## Na2HgTe2 (I4/mmm)
r2SCAN results
calculated direct gap E<sub>g</sub>,dir: 1.623 eV

## Al<sub>4</sub>As<sub>4</sub>BSb (No. 119)
HISS results
calculated direct gap E<sub>g</sub>,dir: 1.363 eV

## BaSr3Mg2As4 (Cm), -0.75% uniaxial strain along [001]
AM05 results
calculated direct gap E<sub>g</sub>,dir: 0.995 eV

## BaO<sub>2</sub>Zn (No. 63), under biaxial strain of +1% in the (010) plane
N12-SX results
calculated direct gap E<sub>g</sub>,dir: 3.899 eV

## As<sub>2</sub>Ga<sub>3</sub>Sb (No. 156)
HSE06 results
calculated direct gap E<sub>g</sub>,dir: 0.301 eV

## B<sub>3</sub>InP<sub>4</sub> (No. 8)
HSE06 results
remark: doubtful
calculated direct gap E<sub>g</sub>,dir: 0.903 eV

## Cs<sub>2</sub>I<sub>4</sub>InNa (No. 10)
LDA results
calculated direct gap E<sub>g</sub>,dir: 2.760 eV

## CdHfN<sub>2</sub> (No. 141)
DD-r2SCANH results
calculated direct gap E<sub>g</sub>,dir: 2.813 eV

## Ag<sub>2</sub>S<sub>3</sub>SeSiZn (No. 8)
HSE06 results
calculated direct gap E<sub>g</sub>,dir: 2.117 eV

## CdPb<sub>6</sub>Se<sub>7</sub> (No. 139), under biaxial strain of -0.5% in the (110) plane
HSE06 results
calculated direct gap E<sub>g</sub>,dir: 0.907 eV
total energy per atom referenced to zero strain: 0.586 meV per atom
average in-plane normal stress (+ tensile, − compressive): -0.656 GPa

## β-Ge<sub>3</sub>N<sub>4</sub>, (10-10)-plane biaxial strain: -3%, cell clamped out of plane
HSE06 results
calculated direct gap E<sub>g</sub>,dir: 4.303 eV

## HgO (No. 154), under biaxial strain of +1.5% in the (11-20) plane
TASK results
calculated direct gap E<sub>g</sub>,dir: 2.135 eV

## AsFeS (No. 14), at 1.5 gigapascals
TPSSh results
calculated direct gap E<sub>g</sub>,dir: 1.527 eV
experimental value: AsFeS (P21/c) at ambient pressure: band gap = 0.78 eV

## As<sub>5</sub>GaSc<sub>4</sub> (No. 44)
r2SCAN results
calculated direct gap E<sub>g</sub>,dir: 1.653 eV

## Cd<sub>2</sub>HgS<sub>3</sub> (No. 156)
WC results
calculated direct gap E<sub>g</sub>,dir: 0.257 eV

## In3AlP2Sb2 (Cm)
B3PW91 results
calculated direct gap E<sub>g</sub>,dir: 1.148 eV